Calculated properties

Compound; Symmetry; Method; Calculated band gap [eV]
HgBe₂F₆; C2/c; HSE; 5.2
Cs2CeB6O12; R-3; HSE; 4.1
SrPbF4; P4/nmm; DD-r²SCANH with spin-orbit coupling; 7.5
La₂O₂Se (lanthanum oxyselenide); P3̄m1; HSE; 3.4
defect chalcopyrite zinc aluminum telluride; -; an optimally tuned hybrid with spin-orbit coupling; 2.6
EuAlGeH; P3m1; r²SCAN; 0.0
LuNi4Cd; F-43m; r²SCAN+rVV10; 0.0
LiYTe₂; I4₁/amd; HSE; 1.6
CsLuSe2; P63/mmc; r²SCAN+rVV10; 2.2
Pd₂B; I4/mcm; GGA-PBE; 0.0
TlYO₂Br₂; P2₁/m; HSE; 2.5
Li₂Ca₂O₃; Immm; DD-r²SCANH; 7.3